HfZrMoGa (P4mm) by SevenNet-0 (machine-learned potential) => bulk modulus 134 GPa